Simulation summary

| Formula | System | Method | Remark | s-like net spin within the atom's PAW radius [electrons] | Atomic p spin population (PAW sphere) [electrons] | d-orbital spin population in the atom's PAW sphere [electrons] |
|---|---|---|---|---|---|---|
| amorphous Ga-Zn mixed oxide with a molar Ga-to-Zn ratio of 1:2 | Ga atom (neighbours O at 1.83, 1.86, 1.88 and 1.89 Å; nearest metal Ga at 2.71 Å; 2.32 Å from the defect) at an O vacancy holding one H (charge 0; as H on metal; the missing O was bonded to 3 Ga; nearest metals Ga at 1.7 Å, Ga at 1.9 Å, Ga at 2.3 Å, Zn at 3.4 Å and Zn at 3.7 Å) | r2SCAN | a learned potential made the glass; it may ionize in a larger cell; this form is never the stable one in HSE06 | 0.006 | 0.004 | 0.003 |